DFT results

WC run on alpha-cristobalite SiO2 (space group P41212), (001) surface, 8.9 Å film finished: electron affinity = 3.91 eV [observed: SiO2 (phase not stated): electron affinity = 0.9 eV]
HSE03 run on InGaAlP3(11-20) (space group P3m1, trigonal), film 5.9 angstroms in thickness finished: electron affinity = 4.79 eV
HSE run on 4H-Ge (space group P63/mmc), (10-10) surface, 6.9 Å film, hydrogen-capped finished: electron affinity = 3.16 eV
r²SCAN run on CoCl2 (cobalt chloride), Li on the Co site in a sheet, x_Li = 14.3% finished: electron affinity = 6.85 eV
HSE06@PBE run on BaSrO2(110) (space group P4/mmm, tetragonal), film 13.6 angstroms in thickness finished: electron affinity = 0.99 eV
DFT-LDA run on HCdOCl(11-20) (space group P63mc, hexagonal), film 7.3 angstroms in thickness finished: electron affinity = 4.55 eV
DFT-LDA run on scotlandite (lead sulfite), (010) slab, film 8.1 angstroms in thickness finished: electron affinity = 3.65 eV
GGA-PBE run on ferroelectric LiTaO3 (space group R3c), (11-20) surface, 7.7 Å film finished: electron affinity = 3.85 eV
r2SCAN+rVV10 run on wurtzite cadmium telluride(10-10) (space group P63mc, hexagonal), film 8.1 angstroms in thickness finished: electron affinity = 3.88 eV [observed: CdTe (cubic, F-43m): electron affinity = 4.28 eV]
DFT-LDA run on ScGaN2 (space group R-3m), (11-20) surface, 7.7 Å film finished: electron affinity = 3.45 eV
WC run on rock-salt AgCl (space group Fm-3m), (001) surface, 5.4 Å film finished: electron affinity = 4.46 eV [observed: AgCl (Fm-3m): electron affinity = 3 eV]
GGA-PBE run on Ga6P5As(100) (space group C2, monoclinic), film 17.6 angstroms in thickness finished: electron affinity = 4.14 eV